Calculations on the etch step (*Si)3Si(OH) + HF(g) → (*Si)3SiF + H2O(g) (HF replacing OH) on Si(111), with one OH on each top Si atom (1.15 nm² slab cell) with HSE06-D3(BJ)//r2SCAN+rVV10 (remark: r2SCAN+rVV10 missed its lab check on barriers) yield an activation energy from the adsorbed state of 0.91 eV, an energy of the TS referenced to the separated reactants of 0.18 eV and an activation energy of the reverse reaction, measured from the adsorbed products of 0.68 eV.

With HSE06-D3(BJ)//r2SCAN+rVV10, we obtain for the reaction O-H* + MoO2Cl2 → O-MoO2Cl* + HCl (first ligand exchange) on amorphous HfO$_2$ with 6.7 OH/nm² (in-plane supercell area 1.19 nm²) (remark: r2SCAN+rVV10 missed its lab check on barriers; one patch of a glass that a learned potential made; the saddle may be that of another motion) an activation energy from the adsorbed state of 0.82 eV and an apparent barrier referenced to separated reactants of -1.06 eV.

With ωB97M-V//r2SCAN+rVV10 with a CCSD(T) cluster correction, we obtain for the reaction N-H* + Si2Cl6 → N-Si(SiCl3)Cl2* + HCl (first ligand exchange; SiCl3 = trichlorosilyl) on β-Si$_3$N$_4$(0001) bearing 6.0 NH$_2$ groups and 6.0 NH groups per nm² (in-plane supercell area 1.50 nm²) (remark: r2SCAN+rVV10 missed its lab check on barriers) an activation energy from the adsorbed state of 0.57 eV and an apparent barrier referenced to separated reactants of -0.18 eV.

With r2SCAN+rVV10, we obtain for the reaction MoOCl4 → MoOCl3* + Cl* at a full inhibitor layer of acetylacetone (enol) (bound by Hacac → C5H7O2* + ½ H2; 3.4 per nm²) on TiN (100), bare (in-plane cell area 1.78 nm²) (remark: not checked against measurements; its electronic state is in doubt; the adsorbed precursor is ionized, so this holds only at about one per cell) an activation barrier from the adsorbed state of 1.61 eV.

With r2SCAN+rVV10, we obtain for the reaction SiH4(g) + Cl* → H* + SiH3Cl(g) (exchange with a surface group; the two bonds swap partners) at a surface Ge atom on Cl-covered Ge(110) (in-plane supercell area 1.36 nm²) (remark: not checked against measurements; includes the strain of a crowded layer) an activation energy from the adsorbed state of 1.84 eV, an apparent barrier referenced to separated reactants of 1.64 eV, a reverse reaction barrier relative to the adsorbed product state of 2.52 eV and a max(E$_j$ − E$_i$) over all states i and later states j of the reaction path, including the desorbed state of 1.84 eV.

Calculations on the reaction Mo(C6H6)2 → C12H11Mo* + H* (by C-H scission) at a full inhibitor layer of acetic acid (bound by AcOH → C2H3O* + O* + ½ H2; 3.9 per nm²), less one molecule per cell, on clean Mo(110) surface (in-plane cell area 1.54 nm²) with optB88-vdW//r2SCAN+rVV10 (remark: not checked against measurements; a spectator ligand has slipped on or left its metal; an unconfirmed saddle; the inhibitors move aside, over an unknown barrier) yield an activation barrier from the adsorbed state of 0.27 eV.

Calculations on the reaction O-H* + CCTBA → O-Co2(CO)6(C6H10·H)* (CCTBA = dicobalt hexacarbonyl tert-butylacetylene) on amorphous SiO$_2$ with 4.1 OH/nm² (in-plane cell area 1.45 nm²) with HSE06-D3(BJ)//r2SCAN+rVV10 (remark: r2SCAN+rVV10 missed its lab check on barriers; one patch of a glass that a learned potential made; the adsorbed and transition states count from slightly different forms of the surface; the reference surface relaxed to a lower form; the slab has a lower form) yield an activation barrier from the adsorbed state of 1.33 eV.

With r2SCAN+rVV10, we obtain for the reaction H(g) + H* → H2(g) (abstraction by a radical) at a surface Si atom on H-passivated Si$_{0.75}$Ge$_{0.25}$(001)-(2×1) strained to the Si lattice constant (−1.0%) (in-plane supercell area 2.36 nm²) (remark: this method missed its lab check on barriers; no saddle was found; one random arrangement of the alloy) an activation barrier from the start of the path of 0.00 eV.

With RPBE//r2SCAN+rVV10, we obtain for the reaction Cl* + H* → HCl(g) (recombinative desorption) at the two atoms of one dimer (In-Cl and P-H) on otherwise clean mixed-dimer InP(001)-(2×4) surface (in-plane supercell area 2.77 nm²) (remark: r2SCAN+rVV10 missed its lab check on barriers; no saddle was found) a forward activation energy of 1.20 eV.

Calculations on the reaction O-H* + CoCp(CO)2 → O-Co(CO)2* + CpH (CoCp(CO)2 = dicarbonyl(cyclopentadienyl)cobalt) on Cu$_2$O(100) with bridging OH at an areal density of 5.6/nm², standing in for copper's native oxide (in-plane cell area 1.43 nm²) with optB88-vdW//r2SCAN+rVV10 (remark: r2SCAN+rVV10 missed its lab check on barriers; its electronic state is in doubt) yield an activation barrier from the adsorbed state of 1.51 eV and a transition-state energy referenced to the reactants at infinite separation of 0.68 eV.

With rev-vdW-DF2//r2SCAN+rVV10, we obtain for the reaction Hf(NMe2)4 → Hf(NMe2)3* + NMe2* (Hf(NMe2)4 = tetrakis(dimethylamido)hafnium) on clean Ru(0001) surface (in-plane cell area 1.01 nm²) (remark: r2SCAN+rVV10 missed its lab check on barriers; crowded by its periodic images) an activation barrier from the adsorbed state of 0.68 eV and a transition-state energy referenced to the reactants at infinite separation of -2.56 eV.

Calculations on the reaction CH3* + H* → CH4(g) (recombinative desorption) at two top atoms that surface each other across a trough (Si-CH3 and Ge-H) on otherwise H-covered Si(110) (1.25 nm² cell) with r2SCAN+rVV10 (remark: this method missed its lab check on barriers) yield an activation barrier (from the start of the path) of 2.56 eV and a reverse barrier height measured from the adsorbed product state of 0.92 eV.

Calculations on the reaction MoCl5 → MoCl5* (between the inhibitors) at a full inhibitor layer of butylamine (bound by BuNH2 → C4H10N* + ½ H2; 6.1 per nm²), less one molecule per cell, on clean W(110) surface (in-plane cell area 1.48 nm²) with rev-vdW-DF2//r2SCAN+rVV10 (remark: not checked against measurements; the adsorbed precursor is ionized, so this holds only at about one per cell; the top may be a constrained point on the way into the layer) yield an activation barrier from the adsorbed state of 0.90 eV.

With optB88-vdW//r2SCAN+rVV10, we obtain for the reaction [C2H4S]H* + RuO4 → [C2H4S]ORuO2(OH)* at a full inhibitor layer of ethanethiol (bound by EtSH → C2H5S* + ½ H2; 6.1 per nm²) on clean Cu(111) surface (in-plane cell area 1.48 nm²) (remark: not checked against measurements; the adsorbed precursor is ionized, so this holds only at about one per cell) an activation barrier from the adsorbed state of 1.16 eV.

Calculations on the reaction C3H8(g) → CH(CH3)2* + H* (dissociative adsorption; CH(CH3)2 goes to the Si atom and H to the C atom) at an atom of a step's edge and a top atom bonded to it (bare Si and bare C) on 4H-SiC(000$\bar{1}$) with bilayer-height steps and H termination away from the reaction site (in-plane supercell area 2.62 nm²) with ωB97M-V//r2SCAN+rVV10 (remark: r2SCAN+rVV10 missed its lab check on barriers) yield an activation energy from the adsorbed state of 1.73 eV, an apparent barrier referenced to separated reactants of 1.27 eV, a backward reaction barrier of 3.71 eV and an overall energy barrier (largest rise from any state to a later one) of 1.73 eV.

With ωB97M-V//r2SCAN+rVV10, we obtain for the reaction Ru(dmbd)(CO)2* + H2 → Ru(dmbd)(CO)2(H2) (which leaves the surface) on amorphous Al$_2$O$_3$ (7.2 OH/nm²) after the reaction Ru(dmbd)(CO)$_3$ → Ru(dmbd)(CO)$_2$* + CO (in-plane cell area 1.11 nm²) (remark: not checked against measurements; one patch of a glass that a learned potential made; the slab has a lower form) an activation barrier from the adsorbed state of 0.73 eV, a transition-state energy referenced to the reactants at infinite separation of 0.61 eV, a ΔE$_{rxn}$ (separated reactants → adsorbed products) of 0.02 eV, an overall reaction energy, separated reactants to separated products of 0.82 eV and a reaction energy for desorption of the gaseous product of 0.80 eV.

Calculations on the reaction Zn(CH3)2(g) + H* → ZnCH3* + CH4(g) (exchange with a surface group; the molecule's C atom bonds to the surface group's H atom, and the rest of the molecule stays on the surface) at a surface P atom on H-covered In0.5Ga0.5P(001)-2×2 (one H on each dimer, 1.28 nm² cell) with RPBE//r2SCAN+rVV10 (remark: not checked against measurements; one random arrangement of the alloy) yield an activation energy from the adsorbed state of 0.93 eV, an apparent barrier referenced to separated reactants of 1.22 eV, a reverse reaction barrier relative to the adsorbed product state of 1.93 eV and a max(E$_j$ − E$_i$) over all states i and later states j of the reaction path, including the desorbed state of 1.22 eV.

Calculations on the reaction EtOH → OEt* + H* (by O-H scission; EtOH = ethanol) on amorphous Ta2O5 with 4.7 OH per nm² (1.27 nm² cell) with HSE06-D3(BJ)//r2SCAN+rVV10 (remark: r2SCAN+rVV10 missed its lab check on barriers; a lower path may exist; one patch of a glass that a learned potential made; the slab has a lower form) yield an activation barrier from the adsorbed state of 0.77 eV and a transition-state energy referenced to the reactants at infinite separation of -0.38 eV.

With r2SCAN+rVV10, we obtain for the reaction N-H* + Hf(MeCp)2Me(OMe) → N-Hf(MeCp)2(OMe)* + CH4 (Hf(MeCp)2Me(OMe) = methoxo(methyl)bis(methylcyclopentadienyl)hafnium) on AlN(0001), with NH2 on three in four of the top Al atoms and NH3 on the rest (1.00 nm² cell) (remark: this method missed its lab check on barriers; an approximate top, which may be no true saddle; the polar slab has an unscreened field; the saddle may be that of another motion) an activation barrier from the adsorbed state of 2.15 eV and a transition-state energy referenced to the reactants at infinite separation of 1.33 eV.

With rev-vdW-DF2//r2SCAN+rVV10, we obtain for the reaction H* + H* → H2(g) (recombinative desorption) at neighbouring atoms of two dimers in one row (Ge-H and Ge-H) on H-covered Ge(001)-2×1, with one Sb atom as the first atom's partner in its dimer (no H on Sb, 2.56 nm² cell) (remark: r2SCAN+rVV10 missed its lab check on barriers) a forward activation energy of 1.34 eV and a reverse reaction barrier relative to the adsorbed product state of 0.28 eV.

Calculations on the reaction Si-O + NH3 → Si-NH2 + H-O of one molecule with one Si-O bond in glassy Al$_2$SiO$_5$ (at one 1.6 Å bond selected for low product energy, attacked Si coordinated by 4 O, leaving O by 1 Si and 1 Al, Si–O–Al angle 156°) with r2SCAN on r2SCAN+rVV10 geometries (remark: barely checked against measurements; a learned potential made the glass; other bonds change too; probably about 0.2 eV too low, to judge by coupled cluster on molecules; the search is unsure in glasses with a metal; the highest of 3 saddles; includes the molecule's move from another atom, where it may react more easily; a higher saddle may lie on the way) yield an E$_a$ (from the molecule's lowest state next to the bond) of 2.29 eV.

With RPBE//r2SCAN+rVV10, we obtain for the reaction C2H5* → H* + C2H4(g) (β-hydride elimination; the group's β H atom goes to a surface Ga atom that is two bonds from its site) at two neighbouring top atoms (Ga-C2H5 and Ga-H) on otherwise H-terminated GaN(0001) (H adatoms at 0.75 per surface atom, 1.05 nm² cell) (remark: not checked against measurements) a forward activation energy of 1.07 eV, a reverse reaction barrier relative to the adsorbed product state of 0.09 eV and a max(E$_j$ − E$_i$) over all states i and later states j of the reaction path, including the desorbed state of 1.07 eV.

With r2SCAN+rVV10, we obtain for the reaction O-H* + MoO2Br2 → O-MoO2Br* + HBr on a-MoO$_3$ with 4.1 OH/nm² (Mo native oxide model) (in-plane cell area 1.46 nm²) (remark: this method missed its lab check on barriers; from a constrained structure, not a true saddle; one patch of a glass that a learned potential made) an activation barrier from the adsorbed state of 0.98 eV and a transition-state energy referenced to the reactants at infinite separation of 0.02 eV.